Simulation summary

ordered K0.75Na0.25Te (Immm, No. 71); r²SCAN+rVV10; formation energy from the elements: -0.9 eV per atom